A Sb atom (in Br2Sb; bonded to 2 Br, and to O of the surface) of the adsorbed product of the step O-H* + SbBr3 → O-SbBr2* + HBr on (101)-oriented α-cristobalite SiO2 with a single-silanol surface concentration of 4.9 × 10¹⁴ cm⁻² (at a coverage of 0.61/nm²) was studied in r²SCAN+rVV10 (remark: the product may have lower forms), where its smallest bonded Sb–Br distance equals 2.52 Å, its longest Sb-Br bond distance equals 2.58 Å, its adsorbate–substrate bond distance d(Sb–O) equals 1.93 Å and its height above the topmost non-hydrogen atom of the adsorbate-free surface equals 1.2 Å.